Computed values

According to r2SCAN, KAgO2 in Cmcm has a computed Kane energy E_P of the lowest direct interband transition of 0.00 eV.